DFT results

Crystal & Symmetry & Functional & States at the Fermi level [per eV per atom] \\
\hline
ZnCu2RhSc4 & R-3m & r²SCAN & 0.61 \\